Calculated properties

DFT-r2SCAN predicts that N$_2$TiV (P4/mmm) (T/K = 600) (remark: metallic, and in good metals electrons carry most of the heat; the lattice part leaves out scattering by electrons, so may be too high) has a κ$_{lat}$ (a axis) of 13 W/mK, a κ$_{ph}$ ∥ b of 13 W/mK and a lattice thermal conductivity κ$_l$ in the c direction of 14 W/mK.

DFT-r2SCAN predicts that LaTaO$_4$ (lanthanum tantalate) (C2/c) (T/K = 300) has a κ$_{lat}$ (a axis) of 3.9 W/mK, a κ$_{ph}$ ∥ b of 3.1 W/mK and a lattice thermal conductivity κ$_l$ in the c direction of 4.2 W/mK.

r²SCAN+rVV10 gives BaMg2Sb2 (P-3m1) (at 300 K) a κ$_L$ of 7.5 W/mK, a κ$_L$ (isotopically pure) of 7.6 W/mK, a polycrystalline lattice thermal conductivity (100 nm grain size) of 4.7 W/mK, a phononic thermal diffusivity of 6.1 mm²/s, a heat capacity at constant volume (C$_v$) of 1.23 MJ/(m³ K) and a heat-capacity-weighted relative anharmonic linewidth (% of phonon frequency) of 0.79.

DFT-r2SCAN gives La3ZnAlS7 (P63) (at 600 K) a κ$_{lat}$ (a axis) of 0.87 W/mK, a κ$_{ph}$ ∥ b of 0.87 W/mK and a lattice thermal conductivity κ$_l$ in the c direction of 1.2 W/mK.

r²SCAN+U gives FeO$_6$ScTe (P4$_2$nm) (T/K = 600) a κ$_L$ of 6.8 W/mK, a κ$_L$ (isotopically pure) of 6.9 W/mK, a polycrystalline lattice thermal conductivity (100 nm grain size) of 5.0 W/mK, a phononic thermal diffusivity of 2.0 mm²/s, a heat capacity at constant volume (C$_v$) of 3.35 MJ/(m³ K) and a heat-capacity-weighted relative anharmonic linewidth (% of phonon frequency) of 3.1.

r²SCAN+rVV10 gives NiPSe$_3$ (nickel phosphorus triselenide) (C2/m) (T/K = 600) a κ$_{lat}$ (a axis) of 5.4 W/mK, a κ$_{ph}$ ∥ b of 5.0 W/mK and a lattice thermal conductivity κ$_l$ in the c direction of 1.2 W/mK.

r²SCAN+rVV10 predicts that As$_2$STe$_2$ (P$\bar{1}$) (T/K = 600) has a κ$_L$ of 0.50 W/mK, a κ$_L$ (isotopically pure) of 0.50 W/mK, a polycrystalline lattice thermal conductivity (100 nm grain size) of 0.44 W/mK, a phononic thermal diffusivity of 0.36 mm²/s, a heat capacity at constant volume (C$_v$) of 1.38 MJ/(m³ K) and a heat-capacity-weighted relative anharmonic linewidth (% of phonon frequency) of 5.3.

r²SCAN+rVV10 predicts that Ba$_3$OSb$_2$ (Pbam) (T/K = 300) has a κ$_L$ of 1.2 W/mK, a κ$_L$ (isotopically pure) of 1.2 W/mK, a polycrystalline lattice thermal conductivity (100 nm grain size) of 0.92 W/mK, a phononic thermal diffusivity of 0.97 mm²/s, a heat capacity at constant volume (C$_v$) of 1.19 MJ/(m³ K) and a heat-capacity-weighted relative anharmonic linewidth (% of phonon frequency) of 2.3.

r²SCAN+U gives NaCrGe2O6 (C2/c) (at 600 K) a κ$_L$ of 2.5 W/mK, a κ$_L$ (isotopically pure) of 2.5 W/mK, a polycrystalline lattice thermal conductivity (100 nm grain size) of 2.2 W/mK, a phononic thermal diffusivity of 0.76 mm²/s, a heat capacity at constant volume (C$_v$) of 3.29 MJ/(m³ K) and a heat-capacity-weighted relative anharmonic linewidth (% of phonon frequency) of 5.4.

r²SCAN+rVV10 predicts that CrPS$_3$Se (C2/m) (T/K = 600) has a κ$_L$ of 3.9 W/mK, a κ$_L$ (isotopically pure) of 3.9 W/mK, a polycrystalline lattice thermal conductivity (100 nm grain size) of 2.6 W/mK, a phononic thermal diffusivity of 2.1 mm²/s, a heat capacity at constant volume (C$_v$) of 1.86 MJ/(m³ K) and a heat-capacity-weighted relative anharmonic linewidth (% of phonon frequency) of 1.7.

r²SCAN+U predicts that CoLi$_6$O$_4$ (P4$_2$/nmc) (T/K = 600) has a κ$_L$ of 3.2 W/mK, a κ$_L$ (isotopically pure) of 3.2 W/mK, a polycrystalline lattice thermal conductivity (100 nm grain size) of 2.9 W/mK, a phononic thermal diffusivity of 0.74 mm²/s, a heat capacity at constant volume (C$_v$) of 4.27 MJ/(m³ K) and a heat-capacity-weighted relative anharmonic linewidth (% of phonon frequency) of 6.7.

r²SCAN+U predicts that GaMnMoO$_6$ (P4$_2$nm) (T/K = 600) has a κ$_{lat}$ (a axis) of 7.3 W/mK, a κ$_{ph}$ ∥ b of 7.3 W/mK and a lattice thermal conductivity κ$_l$ in the c direction of 8.3 W/mK.

DFT-r2SCAN predicts that Ba2InO3Br (P4/nmm) (at 300 K) has a κ$_L$ of 1.9 W/mK, a κ$_L$ (isotopically pure) of 1.9 W/mK, a polycrystalline lattice thermal conductivity (100 nm grain size) of 1.6 W/mK, a phononic thermal diffusivity of 1.0 mm²/s, a heat capacity at constant volume (C$_v$) of 1.84 MJ/(m³ K) and a heat-capacity-weighted relative anharmonic linewidth (% of phonon frequency) of 5.9.

DFT-r2SCAN predicts that Al$_3$CrS$_6$ (R3) (T/K = 300) has a κ$_L$ of 7.0 W/mK, a κ$_L$ (isotopically pure) of 7.0 W/mK, a polycrystalline lattice thermal conductivity (100 nm grain size) of 4.7 W/mK, a phononic thermal diffusivity of 3.4 mm²/s, a heat capacity at constant volume (C$_v$) of 2.02 MJ/(m³ K) and a heat-capacity-weighted relative anharmonic linewidth (% of phonon frequency) of 1.4.

DFT-r2SCAN gives CuLa$_3$S$_7$Sn (P6$_3$) (T/K = 600) a κ$_L$ of 0.99 W/mK, a κ$_L$ (isotopically pure) of 1.0 W/mK, a polycrystalline lattice thermal conductivity (100 nm grain size) of 0.80 W/mK, a phononic thermal diffusivity of 0.58 mm²/s, a heat capacity at constant volume (C$_v$) of 1.72 MJ/(m³ K) and a heat-capacity-weighted relative anharmonic linewidth (% of phonon frequency) of 5.1.

r²SCAN+rVV10 gives CaYBiSe4 (P2/m) (at 600 K) a κ$_{lat}$ (a axis) of 1.6 W/mK, a κ$_{ph}$ ∥ b of 2.2 W/mK and a lattice thermal conductivity κ$_l$ in the c direction of 1.3 W/mK.